First-principles data

We ran RPBE//r²SCAN+rVV10 on H/Cu(100) with 11.8 H atoms nm⁻² adsorbed on the originally clean surface (1.01 nm² surface cell) (remark: r2SCAN+rVV10 missed its lab check on level shifts) and found that its work function is 4.54 eV and its change in work function from the unmodified surface is 0.19 eV.